DFT results

compound	case	functional	remark	result
α-cristobalite SiO₂(101) surface with 4.9 single silanol groups/nm²	reaction Ga-O-H* + SiCl4 → Ga-O-SiCl3* + HCl (next cycle's ligand exchange; following O-H* + GaMe3 → O-GaMe2* + CH4 and then O-GaMe2* + H2O → O-GaMe(OH)* + CH4 and then O-GaMe(OH)* + H2O → O-Ga(OH)2* + CH4; the grafted Ga is bonded to one O and one OH of the surface), periodic cell with a 1.63 nm² cross section	r2SCAN+rVV10	the saddle covers only part of the step; the starting surface has a lower form	surface-normal dipole of the simulation cell at the TS minus that of the surface before reaction (positive outwards) -0.41 e Å
F-covered Si₀.₅Ge₀.₅(100) surface (2×1, 1 F on each dimer atom)	etch step F2(g) → F (on a further Si) + F (on the site's neighbour Ge and a further Ge), with the surface's Ge-Ge parted (the first reaction of F2 near the Si-Ge back bond of (*Ge)2(*GeF)SiF), at a site with one Si that starts bonded to F at 1.59, Ge at 2.38, Ge at 2.39 and Ge at 2.46 Å, 1.22 nm² cell	r2SCAN+rVV10	one random arrangement of the alloy	out-of-plane dipole change per cell at the transition state (relative to the surface before reaction, positive outwards) -0.02 e Å; Hirshfeld charge on the reacting Si atom at the transition state 0.21 e; change in outward dipole moment per cell from the initial surface to the adsorbed products -0.03 e Å
Si(100)-(2×1):H (one H per dimer atom)	reaction Si-H* + Zr(NEtMe)4 → Si-Zr(NEtMe)3* + HNEtMe (ligand exchange on a hydrogen-ended surface), periodic cell with a 1.18 nm² cross section	r2SCAN+rVV10	crowded by its periodic images; the saddle covers only part of the step	surface-normal dipole of the simulation cell at the TS minus that of the surface before reaction (positive outwards) 0.91 e Å; Hirshfeld charge on the reacting Si atom in the transition state -0.03 e; Hirshfeld charge on the reacting H atom in the transition state -0.01 e; Hirshfeld charge on the reacting Zr atom in the transition state 0.92 e; Hirshfeld charge on the reacting N atom in the transition state -0.19 e